Calculations on monoclinic La8AgCu2 [C2/m, No. 12] with DFT-PBEsol yield a density of states within about 0.4 eV of the Fermi energy of 1.109 states/eV per atom.
Calculations on Ir replacing Bi in hexagonal Bi2Ge3O9 [P63/m, No. 176] (substitution level 1/4) with r2SCAN+rVV10 yield a calculated widest DOS gap near the Fermi level EF of 1.943 eV and a calculated occupied-unoccupied gap of 1.943 eV.
With DFT (r2SCAN), we obtain for a neutral Ti vacancy (site 1 of 5) in triclinic Ti5CrC2N4 [P1, No. 1] (supercell of 24 atoms) a density of states within about 0.4 eV of the Fermi energy of 0.214 states/eV per atom, a near-EF spin polarization of 0.70 %, a total magnetic moment per cell of 4.769 μB and a largest atomic spin magnetic moment of 2.322 μB.
With DFT-PBEsol, we obtain for a (100) slab of Mn3Ga2Al2 (about 8 Å thick, orientation given in the ordered crystal's axes, with indium in place of the outermost aluminum) a work function of 4.5 eV.
Calculations on rhombohedral NiAgCu2 [R3m, No. 160] with EAM (force field) yield a Hill shear modulus of 30.93 GPa, a Hill Young's modulus EH of 85.31 GPa, a C11 of 155.8 GPa, a C12 of 89.52 GPa, a C13 of 88.27 GPa and a C33 of 231.0 GPa.
Calculations on the (110) surface of Sr2GeN2 [Cmce] (7.3 Å film) with DFT-PBEsol yield a surface energy per unit area of 0.8 J m-2.
Calculations on hexagonal Ti4C2GeSn [P-6m2, No. 187] with DFT-PBEsol yield a bulk modulus B of 159 GPa.
With PET-MAD-S 1.6 (machine-learned potential), we obtain for neutral Y on the Mg site in rhombohedral MgY3Zn4 [R-3m, No. 166] (supercell size: 32 atoms, reference: pure elements) a ΔEf of -0.1 eV.